{"compound": "InTaTiC", "space_group": "#186", "method": "HSE06 hybrid DFT", "density of states within about 0.2 eV of the Fermi energy [states/eV per atom]": 0.246}
{"compound": "Cr2Mo6Ti3Zr", "space_group": "#160", "method": "MACE-MPA-0 (machine-learned potential)", "bulk modulus B [GPa]": 180}
{"compound": "V6PtNi", "space_group": "Pm-3", "method": "WC", "density of states within about 0.2 eV of the Fermi energy [states/eV per atom]": 1.406}
{"compound": "ordered Ge1.5Si1.5C", "space_group": "#25", "system": "pressurized to 1.5 GPa", "method": "DFT (PBEsol)", "remark": "without LO-TO splitting", "highest Γ-point phonon frequency [1/cm]": 622}
{"compound": "N", "space_group": "#71", "system": "pressurized to 6 GPa", "method": "DFT-LDA", "mean atomic volume [A^3/atom]": 12.1}
{"compound": "Al2In2N2PAs", "space_group": "Pmm2", "method": "DFT (PBEsol)", "density of states within about 0.4 eV of the Fermi energy [states/eV per atom]": 0.216, "maximum zone-centre vibrational frequency of the computational cell [1/cm]": 591.2, "enthalpy of mixing ΔH_mix from the Pmm2 end members In4N2PAs and Al4N2PAs [meV per atom]": 7.915}
{"compound": "SnCuSr", "space_group": "#129", "method": "PET-OMat-S (machine-learned potential)", "modulus of rigidity (Hill average) [GPa]": 19.14, "VRH-averaged elastic modulus E [GPa]": 49.90, "c11 [GPa]": 79.28, "c12 [GPa]": 22.53, "c13 [GPa]": 28.92, "c33 [GPa]": 62.36}
{"compound": "Sc3As2S", "space_group": "Immm", "system": "at 5 GPa", "method": "HSE06 hybrid DFT", "lowest optical phonon frequency at Γ (imaginary shown as negative) [1/cm]": 117.7}
{"compound": "zincblende BeO", "method": "DFT (PBEsol)", "ε_s": 7.0, "lab value": "BeO (P63mc): static permittivity 6.4 (ceramic, 298 K)"}
{"compound": "KFrBrCl", "space_group": "#10", "method": "HSE12", "calculated band gap [eV]": 5.69}
{"compound": "Rh2Ru4TiTa", "space_group": "#123", "method": "LAK", "density of states within about 0.2 eV of the Fermi energy [states/eV per atom]": 0.994}
{"compound": "HfSi2GeS8", "space_group": "#35", "method": "MACE-MPA-0 (machine-learned potential)", "remark": "without LO-TO splitting", "highest Γ-point phonon frequency [1/cm]": 359}
{"compound": "Sn2Ti2Te3SSe4", "space_group": "#1", "method": "MACE-MPA-0 (machine-learned potential)", "formation enthalpy [eV/atom]": -0.48}
{"compound": "InK2H5", "space_group": "#123", "method": "SevenNet-0 (machine-learned potential)", "mean atomic volume [A^3/atom]": 16.9}
{"compound": "Ni2SrSi2N", "space_group": "#139", "system": "+3% uniaxial deformation along [100]", "method": "PBEsol+DMFT", "long-time d-shell moment in the paramagnet (maximum over sites) [Bohr magnetons]": 0.055, "max. d-shell μ_inst [Bohr magnetons]": 0.974, "mass enhancement m*/m": 1.172}
{"compound": "MgY2Zn", "space_group": "Fm-3m", "method": "HISS", "mean atomic volume [A^3/atom]": 25.3}
{"compound": "Pb3Hg2ZnS6", "space_group": "P3m1", "method": "DFT-LDA", "mean atomic volume [A^3/atom]": 27.2}
{"compound": "GaCoMn2", "space_group": "#99", "method": "DFT (PBEsol)", "remark": "doubtful", "density of states within about 0.2 eV of the Fermi energy [states/eV per atom]": 0.461, "average v_F [10⁵ m/s]": 1.920, "spin polarization near the Fermi level [%]": 73.11, "modulus of rigidity (Hill average) [GPa]": 99.57, "VRH-averaged elastic modulus E [GPa]": 253.4, "c11 [GPa]": 255.2}
{"compound": "Ta2Si", "space_group": "#140", "system": "(110) in-plane biaxial strain of +1.2%", "method": "DFT (PBEsol)", "lowest optical phonon frequency at Γ (imaginary shown as negative) [1/cm]": 102.6}
{"compound": "MgTiZnPt", "space_group": "F-43m", "method": "r2SCAN meta-GGA", "formation enthalpy [eV/atom]": -0.63}
{"compound": "InNbO4", "space_group": "F-43m", "method": "HSE06 hybrid DFT", "lowest optical phonon frequency at Γ (imaginary shown as negative) [1/cm]": 35.34}
{"compound": "Al3VZr2", "space_group": "#166", "system": "+2.4% strain along the [0001] axis, no transverse cell relaxation", "method": "HSE12s", "magnetic moment per atom [μ_B/atom]": 0.30}
{"compound": "AlSnNaF6", "space_group": "#1", "method": "DFT (PBEsol)", "harmonic average of the effective mass of holes over crystal directions [mₑ]": 2.250, "modulus of rigidity (Hill average) [GPa]": 11.92, "VRH-averaged elastic modulus E [GPa]": 30.10, "Poisson's ratio (Voigt–Reuss–Hill average)": 0.262, "longitudinal wave speed c_L in a polycrystal [km/s]": 3.196}
{"compound": "SiWCN", "space_group": "#156", "method": "r2SCAN meta-GGA", "formation enthalpy [eV/atom]": -0.10}
{"compound": "ThRb2Br2I4", "space_group": "#12", "method": "r2SCAN meta-GGA", "ρ_calc [g/cm3]": 4.373, "mean NN distance [Å]": 3.088, "cell parameter a [Å]": 14.04, "cell parameter along the b axis [Å]": 8.518, "lattice parameter c [Å]": 8.571, "∠(a, c) of the conventional cell [°]": 127.5}
{"compound": "Na4Ca4As3P", "space_group": "P-43m", "method": "r2SCAN meta-GGA", "maximum zone-centre vibrational frequency of the computational cell [1/cm]": 249.9, "enthalpy of mixing ΔH_mix from the F-43m end members NaCaP and NaCaAs [meV per atom]": 1.370}
{"compound": "HgTeSeS", "space_group": "#12", "method": "r2SCAN+D3(BJ)", "mean atomic volume [A^3/atom]": 26.2}
{"compound": "InScY2N4", "space_group": "#65", "method": "r2SCAN meta-GGA", "lowest optical phonon frequency at Γ (imaginary shown as negative) [1/cm]": 96.61}
{"compound": "Ga3B2P3Sb2", "space_group": "R3m", "system": "+1% biaxial strain in the (0001) plane, other dimensions held", "method": "r2SCAN meta-GGA", "lowest optical phonon frequency at Γ (imaginary shown as negative) [1/cm]": 43.73}
{"compound": "Tl2YLaS4", "space_group": "#10", "method": "HSE06 hybrid DFT", "calculated band gap [eV]": 2.25}
{"compound": "Ta7Cr", "space_group": "Cmmm", "method": "DFT (PBEsol)", "density of states within about 0.2 eV of the Fermi energy [states/eV per atom]": 1.248, "modulus of rigidity (Hill average) [GPa]": 60.30, "VRH-averaged elastic modulus E [GPa]": 165.2, "Poisson's ratio (Voigt–Reuss–Hill average)": 0.370, "longitudinal wave speed c_L in a polycrystal [km/s]": 4.242, "v_t (polycrystal) [km/s]": 1.928}
{"compound": "SrGeSSe", "space_group": "#123", "method": "PET-OMat-S (machine-learned potential)", "bulk modulus B [GPa]": 51}